Computed values

Formula & System & Functional & Remark & Result \\
\hline
Cl substituting for Cu at the (211) twin boundary in θ-CuAl2 & 2.71 solute atoms per nm² & r²SCAN + Landauer transport & this method missed its lab check on pure metals' clean boundaries; may include another fault beside the boundary; the solute changed the boundary's structure; may not be converged & excess specific resistance relative to the clean boundary 0.161 fΩ m²; AR 1.07 fΩ m²; average electron reflection coefficient 50.6 %; ballistic Landauer conductance per unit area 0.4705 ×10¹⁵ S/m² \\
amorphous InGaZnO$_{4}$ & O atom (neighbours Ga at 1.86 Å (which has 5 O), Ga at 1.88 Å (4 O), In at 2.31 Å (4 O), In at 2.42 Å (6 O); 3.77 Å from the defect) at an O vacancy (charge 0; the missing O was bonded to 3 In and 1 Zn; nearest metals In at 1.7 Å, Zn at 1.7 Å, In at 2.3 Å, In at 2.6 Å and Ga at 3.6 Å), 1 eV broadening, energy scale calibrated to ZnO's measured peak & r²SCAN with half a core hole & not checked against measurements; a learned potential made the glass & absolute height of the 1st of 2 peaks in the oxygen K-edge absorption spectrum 1.31 Mb; O K-edge absorption cross section at the 2nd of 2 peaks 0.82 Mb \\
interstitial H in amorphous In-Ga-Zn oxide (In:Ga:Zn = 4:1:1) & charge +1, as a hydroxyl whose O is bonded to In at 2.07 Å, In at 2.16 Å, with the next O 1.66 Å from H & r²SCAN & a learned potential made the glass; this method's wavenumbers just missed their lab check & harmonic ν(O-H) 3037 cm-1; d(O–H) 0.999 Å; QTAIM charge of H 0.64 e \\
C54 titanium disilicide & r2SCAN structure, axes a < b < c & PBEsol & - & ballistic conductance per unit area across the (001) plane 0.535 ×10¹⁵ S/m²; ballistic conductance per unit area across the (100) plane 0.671 ×10¹⁵ S/m²; ballistic conductance per unit area across the (010) plane 0.592 ×10¹⁵ S/m²; ballistic conductance per unit area across the (110) plane 0.655 ×10¹⁵ S/m²; ballistic conductance per unit area across the (101) plane 0.644 ×10¹⁵ S/m²; ballistic conductance per unit area across the (011) plane 0.611 ×10¹⁵ S/m² \\